Calculated properties

| Formula | Case | Method | Remark | net growth per cycle of molybdenum at a deposition temperature of 200 °C [atoms/nm²] | net growth per cycle of molybdenum at a deposition temperature of 300 °C [atoms/nm²] | net growth per cycle of molybdenum at a deposition temperature of 400 °C [atoms/nm²] |
|---|---|---|---|---|---|---|
| Mo deposition on an Mo(321) substrate by thermal ALD with sequential exposures to MoOCl$_4$ and then H$_2$O | doses: 10 Pa for 2 s then 100 Pa for 10 s, with 5 s purges | a mean-field microkinetic model on rev-vdW-DF2 (worse than guessing on published processes) | this model missed its lab check; every site acts as a step edge in the model; saturation is unsure, as dense layers rebuild the surface; no growth of Mo, with solid MoO2 favoured; that may be false, as this functional puts deposition too far uphill | 0.00 | 0.00 | 0.00 |